Simulation summary

When Na3GeTe3 (P21/c) is calculated with r2SCAN+rVV10 shifted to the HSE06 gap, the refractive index extrapolated to infinite wavelength is 2.50, the electronic contribution to the dielectric constant is 6.25, the real part of the complex refractive index at 589 nm is 3.00, the long-wavelength Δn is 0.130, the refractive-index anisotropy at 589 nm is 0.361 and the optical absorption edge at 1 μm⁻¹ (direct transitions only) is 2.09 eV.